DFT results

a-In-Zn-O (cation ratio In:Zn = 5:1), In atom (bonded to 5 O; 2.85 Å from the defect) at an O vacancy holding one H (charge -1; as H on metal; the missing O was bonded to 4 In; nearest metals In at 1.7 Å, In at 2.4 Å, In at 2.4 Å, In at 2.8 Å and Zn at 3.4 Å) by HSE06 on r2SCAN geometries (remark: such values missed their lab check, which had only other elements; a learned potential made the glass; metals trap two of the electrons, and in HSE06 such forms are almost never as stable as charge +1) → nuclear quadrupole interaction constant C_Q(¹¹⁵In) -331 MHz
amorphous In-Ga oxide (In:Ga = 1:5), In atom (neighbours O at 2.03, 2.07, 2.08, 2.14 and 2.32 Å; nearest metal Ga at 2.99 Å; 2.76 Å from the defect) at interstitial H (charge +1; as a hydroxyl; nearest metals Ga at 2.5 Å, Ga at 2.6 Å, In at 2.8 Å, Ga at 2.8 Å and In at 2.9 Å) by LAK on r2SCAN geometries (remark: such values missed their lab check, which had only other elements; a learned potential made the glass; the sign means little, as η is near 1) → nuclear quadrupole interaction constant C_Q(¹¹⁵In) 264 MHz, electric field gradient asymmetry parameter 0.89
a-In-Zn-O (cation ratio In:Zn = 1:3), In atom (bonded to 6 O; 3.37 Å from the defect) at interstitial H (charge +1; as a hydroxyl; nearest metals Zn at 2.2 Å, Zn at 2.3 Å, Zn at 2.5 Å, Zn at 2.7 Å and Zn at 2.7 Å) by LAK on r2SCAN geometries (remark: such values missed their lab check, which had only other elements; a learned potential made the glass) → nuclear quadrupole interaction constant C_Q(¹¹⁵In) -77 MHz
amorphous In-Ga oxide (In:Ga = 2:1), In atom (bonded to 5 O; 3.65 Å from the defect) at an O vacancy holding two H (charge +2; as one H on metal and a hydroxyl; the missing O was bonded to 2 In and 1 Ga; nearest metals Ga at 1.9 Å, In at 2.2 Å, In at 2.2 Å, In at 3.4 Å and In at 3.7 Å) by r2SCAN (remark: such values missed their lab check, which had only other elements; a learned potential made the glass) → nuclear quadrupole interaction constant C_Q(¹¹⁵In) 322 MHz, electric field gradient asymmetry parameter 0.18
amorphous In-Zn oxide (In:Zn = 2:1), In atom (bonded to 5 O and 1 H; to 6 O without the defect; 1.96 Å from the defect) at interstitial H (charge -1; as H on metal; nearest metals In at 1.8 Å, In at 2.0 Å, Zn at 2.9 Å, Zn at 3.1 Å and In at 3.4 Å) by HSE06 on r2SCAN geometries (remark: such values missed their lab check, which had only other elements; a learned potential made the glass; usually not the lowest form at this charge) → nuclear quadrupole interaction constant C_Q(¹¹⁵In) -126 MHz
glassy In2O3, In atom (bonded to 5 O; 3.96 Å from the defect) at an O vacancy holding one H (charge -1; as H on metal; the missing O was bonded to 4 In; nearest metals In at 1.9 Å, In at 2.2 Å, In at 2.4 Å, In at 2.4 Å and In at 3.4 Å) by HSE06 on r2SCAN geometries (remark: such values missed their lab check, which had only other elements; a learned potential made the glass; it may ionize in a larger cell; metals trap two of the electrons, and in HSE06 such forms are almost never as stable as charge +1; includes a lasting rearrangement of the glass) → nuclear quadrupole interaction constant C_Q(¹¹⁵In) -267 MHz
amorphous In-Ga oxide (In:Ga = 3:1), In atom (bonded to 5 O; 2.85 Å from the defect) at an O vacancy with one H 2.6 Å away (charge -1; as H on metal; the missing O was bonded to 3 In; the metals nearest to the vacant site are In at 1.6 Å, In at 2.2 Å, In at 2.5 Å, In at 2.8 Å and Ga at 3.0 Å) by HSE06 on r2SCAN geometries (remark: such values missed their lab check, which had only other elements; a learned potential made the glass; it may ionize in a larger cell; metals trap two of the electrons, and in HSE06 such forms are almost never as stable as charge +1; the sign means little, as η is near 1) → nuclear quadrupole interaction constant C_Q(¹¹⁵In) -198 MHz
a-In-Zn-O (cation ratio In:Zn = 1:2), In atom (bonded to 5 O at 2.08 to 2.25 Å), defect-free, quenched sample 5 by HSE06 on r2SCAN geometries (remark: such values missed their lab check, which had only other elements; a learned potential made the glass) → nuclear quadrupole interaction constant C_Q(¹¹⁵In) 260 MHz